Calculations on CaLaSb (I4/mmm) with PBEsol with the coupling to phonons yield a Sommerfeld coefficient γ of 5.70 mJ/(mol K²).